First-principles data

When the Ti-Cr compound Ti3Cr5 (Im-3m, No. 229) is calculated with PBEsol (remark: doubtful), the density is 6.541 g/cm³, the mean distance to the nearest neighbour is 2.553 Å, the lattice constant a is 5.896 Å and the mean distance from the Ti site to its 8 nearest neighbours is 2.553 Å.
When NbCo3 (I4/mmm) is calculated with PBEsol, the density is 9.562 g/cm³, the mean distance to the nearest neighbour is 2.542 Å, the lattice constant a is 3.596 Å, the lattice constant c is 7.245 Å and the mean distance from the Nb site to its 12 nearest neighbours is 2.549 Å.
When ReNb2S4Se2 (P3m1, No. 156) is calculated with rVV10, the density is 5.843 g/cm³, the mean distance to the nearest neighbour is 2.519 Å, the lattice constant a is 3.390 Å, the lattice constant c is 18.80 Å and the mean distance from the Nb site to its 6 nearest neighbours is 2.507 Å.
When the niobium cobalt antimonide NbCo2Sb (Fm-3m, No. 225) is calculated with r2SCAN, the density is 9.393 g/cm³, the mean distance to the nearest neighbour is 2.673 Å, the lattice constant a is 6.172 Å and the mean distance from the Sb site to its 8 nearest neighbours is 2.673 Å.
When ZrSi5C3Ge3 (P3m1, No. 156) is calculated with r2SCAN, the density is 4.500 g/cm³, the mean distance to the nearest neighbour is 2.088 Å, the lattice constant a is 3.216 Å, the lattice constant c is 20.01 Å and the mean distance from the Zr site to its 10 nearest neighbours is 3.056 Å.
When In5Al3N4Sb4 (R3m) is calculated with r2SCAN, the density is 5.905 g/cm³, the mean distance to the nearest neighbour is 2.337 Å, the lattice constant a is 3.422 Å, the lattice constant c is 99.66 Å and the mean distance from the N site to its 4 nearest neighbours is 2.093 Å.
We ran r2SCAN on the hafnium niobium tantalum carbide HfNb2Ta6C6 (Immm, No. 71) and found that its density is 12.76 g/cm³, its mean distance to the nearest neighbour is 2.156 Å, its lattice constant a is 4.423 Å, its lattice constant b is 9.440 Å, its lattice constant c is 9.491 Å and its mean distance from the Nb site to its 4 nearest neighbours is 2.240 Å.
Measurements on ZnCu2GeTe4 (stannite, I-42m) find a density of 6.067 g/cm³ (300 K, X-ray). When ZnCu2GeTe4 (Fmm2, No. 42) is calculated with r2SCAN, the density is 5.915 g/cm³ and the mean distance to the nearest neighbour is 2.580 Å.
When SnGeTe3 (P21/c) is calculated with r²SCAN+rVV10, the density is 5.685 g/cm³, the mean distance to the nearest neighbour is 2.674 Å, the lattice constant a is 7.919 Å, the lattice constant b is 11.05 Å, the lattice constant c is 7.945 Å and the β of the conventional cell is 105.3 °.
When SnMgSeTe (P63mc) is calculated with r²SCAN+rVV10, the density is 4.648 g/cm³, the mean distance to the nearest neighbour is 2.742 Å, the lattice constant a is 4.220 Å, the lattice constant c is 16.19 Å and the mean distance from the Mg site to its 3 nearest neighbours is 2.539 Å.
We ran r2SCAN on Y3AsOS2 (C2/m, No. 12) and found that its density is 4.635 g/cm³, its mean distance to the nearest neighbour is 2.551 Å, its lattice constant a is 19.14 Å, its lattice constant b is 3.912 Å, its lattice constant c is 8.339 Å and its β of the conventional cell is 104.5 °.
When C3H5ClN2Se (P2_1/c, No. 14) is calculated with HSE06+D3, the density is 1.923 g/cm³, the mean distance to the nearest neighbour is 1.246 Å, the lattice constant a is 4.232 Å, the lattice constant b is 11.50 Å, the lattice constant c is 13.03 Å and the β of the conventional cell is 92.05 °.
We ran r2SCAN on Ru6Pd5Ni (Immm) and found that its density is 11.98 g/cm³, its mean distance to the nearest neighbour is 2.640 Å, its lattice constant a is 3.759 Å, its lattice constant b is 7.818 Å, its lattice constant c is 11.29 Å and its mean distance from the Ru site to its 12 nearest neighbours is 2.695 Å.
We ran PBEsol on the La-Fe-Sn compound La2FeSn (Pnma, No. 62) and found that its density is 7.083 g/cm³, its mean distance to the nearest neighbour is 2.669 Å, its lattice constant a is 8.633 Å, its lattice constant b is 4.069 Å, its lattice constant c is 12.08 Å and its mean distance from the Fe site to its 9 nearest neighbours is 2.806 Å.
When the titanium telluride TiTe3 (P4/mmm, No. 123) is calculated with r2SCAN, the density is 6.192 g/cm³, the mean distance to the nearest neighbour is 3.060 Å, the lattice constant a is 4.327 Å, the lattice constant c is 6.168 Å and the mean distance from the Ti site to its 6 nearest neighbours is 3.068 Å.
We ran r2SCAN on MgZn7Se8 (I-42m) and found that its density is 4.994 g/cm³, its mean distance to the nearest neighbour is 2.462 Å, its lattice constant a is 5.700 Å, its lattice constant c is 22.80 Å and its mean distance from the Se site to its 4 nearest neighbours is 2.468 Å.